First-principles data

According to r2SCAN+rVV10, ZrPtCu$_4$ in No. 216 has a magnetization M of 0.00 μ_B/atom. According to HSE06+D3, AgIn$_3$Sb$_2$Te$_2$ in No. 115 has a magnetization M of 0.00 μ_B/atom. At the PBEsol level, Ti$_4$Hg$_2$N in No. 227 shows a magnetization M of 0.00 μ_B/atom. At the r2SCAN+rVV10 level, wurtzite mercury sulfide in No. 186 shows a magnetization M of 0.00 μ_B/atom. According to r2SCAN, HoSb (holmium antimonide) in No. 225 (remark: 4f moments left out) has a magnetization M of 0.00 μ_B/atom. At the r2SCAN level, Tb$_4$ZnSi$_3$ in No. 25 (remark: 4f moments left out; the magnetic order is undecided) shows a magnetization M of 0.00 μ_B/atom. At the r2SCAN+rVV10 level, W11MoO36 in Pmmm shows a magnetization M of 0.00 μ_B/atom. According to r2SCAN+rVV10, Y$_2$Si$_3$O$_3$N$_4$ in No. 113 has a magnetization M of 0.00 μ_B/atom. According to r2SCAN+rVV10, Rb$_2$PtTe$_2$ in No. 71 has a magnetization M of 0.00 μ_B/atom. According to r2SCAN, Mn$_{15}$Ni$_{16}$Sn in No. 225 has a magnetization M of 2.25 μ_B/atom. At the r2SCANh level, Al16GeSi7Se8 in I-4 shows a magnetization M of 0.00 μ_B/atom. According to r2SCAN+rVV10, In$_2$AlP$_3$ in No. 9 has a magnetization M of 0.00 μ_B/atom.